DFT results

crystal	symmetry	system	theory	remark	result
monoclinic HfNbCoSi2	C2/m	-3% equibiaxial strain in (010)	PBEsol	-	cell volume per atom 14.1 Å³ per atom
tetragonal MgPd5Al2	I4/mmm	-	PET-OMat-S (machine-learned potential)	without LO-TO splitting	highest optical phonon frequency at Γ 329 cm-1
tetragonal Ta4AlPb	I422	-	r2SCAN	-	N(E) within ~0.2 eV of E_F 0.694 states/eV per atom
triclinic SeS	P1	ε_biax = +3% in the (001) plane, all other strains zero	rMGGAC	doubtful	reciprocal of the direction-averaged inverse hole effective mass 1.012 m0
Nb2VCr	P4/mmm	-	MACE-MPA-0 (machine-learned potential)	-	cell volume per atom 15.4 Å³ per atom
rhombohedral Rh2Pt3	R-3m	-	PBEsol	-	N(E) within ~0.2 eV of E_F 1.621 states/eV per atom
Co4CuIn5	P4/mmm	-	HSE06	-	computed energy gap 0.00 eV
Mo2CrNiN	P4/mmm	-	MACE-MPA-0 (machine-learned potential)	-	frequency of the lowest Γ-point optical mode (negative values denote imaginary frequencies) 85.70 cm-1
tetragonal Fe4Pd4Ni5	I4/m	-	PBEsol	-	cell volume per atom 12.2 Å³ per atom
Hg5SeTe4	I-4m2	-	Stillinger-Weber (force field)	-	cell volume per atom 32.5 Å³ per atom
tetragonal NbMo8	I4/mmm	-	r2SCAN	-	N(E) within ~0.2 eV of E_F 0.500 states/eV per atom
monoclinic Fe2Pt5Ni3	C2/m	-	PBEsol	-	N(E) within ~0.2 eV of E_F 1.029 states/eV per atom; DOS spin polarization near E_F -35.58 %; largest local spin magnetic moment μ_spin 2.939 μ_B